Zr3CoNiPdAl3 (#174) by r2SCAN → mean atomic volume 16 Å3/atom
BaZn3Ga2 (#12) by r2SCAN → mean atoms-in-molecules (AIM) basin volume for Ba 26.2 Å³, mean atoms-in-molecules (AIM) basin volume for Zn 17.3 Å³, mean atoms-in-molecules (AIM) basin volume for Ga 22.0 Å³
SrAu2GaSn (I-4m2) by r2SCAN → calculated energy gap 0.0 eV
Pd5Pt2Zn (#55) by r2SCAN → N(EF) 1.21 per eV per atom
CaPd2F8 (#12) by r2SCAN → elastic modulus c46 6.0 GPa
Ca2LaSi6 (P6/mmm) by r2SCAN → width of the hyperbolic frequency range 0.00 eV, interband ε2 averaged over 800–2500 nm 46
Sr3Ni4Ga4 (#217) by r2SCAN → dip position in the reflection spectrum 670 nm, reflectivity at the dip wavelength 48 %
BaBiO3 (#148) by r2SCAN → optical reflectivity R at 450 nm 14 %, optical reflectivity R at 550 nm 15 %, optical reflectivity R at 633 nm 11 %, optical reflectivity R at 650 nm 11 %